Computed values

ordered Mg<sub>0.5</sub>Zn<sub>0.5</sub>In<sub>2</sub>SiN<sub>4</sub> (Amm2, #38); DFT (LDA) (remark: doubtful: it includes the strain energy of another functional's geometry); alloy formation enthalpy from the I-42m parent compounds MgIn<sub>2</sub>SiN<sub>4</sub> and ZnIn<sub>2</sub>SiN<sub>4</sub> 1.129 meV/atom